DFT results

Task: estimate the PBE result for orthorhombic MnNiZn$_2$Te$_4$ (#25) (+2% biaxial strain in the (001) plane) (remark: doubtful).
Answer: longest distance from Zn to its first shell of neighbours 2.697 Å and strain normal to the (001) plane -2.526 %